Simulation summary

## InGaZnO4 (amorphous), In atom (neighbours O at 2.04, 2.13, 2.13, 2.16, 2.28 and 2.65 Å; nearest metal Ga at 2.93 Å; 6.49 Å from the defect) at an O vacancy holding one H (charge 0; as H on metal; the missing O was bonded to 3 In and 1 Zn; nearest metals Zn at 1.8 Å, In at 2.2 Å, In at 2.4 Å, In at 2.6 Å and Zn at 3.0 Å)
HSE06 on r²SCAN geometries results
remark: a learned potential made the glass; it may ionize in a larger cell; this form is never the stable one in HSE06
s-orbital spin population in the atom's PAW sphere: 0.002 electrons
p-orbital spin population in the atom's PAW sphere: 0.001 electrons
l = 2 spin population in the atom's PAW augmentation sphere: 0.000 electrons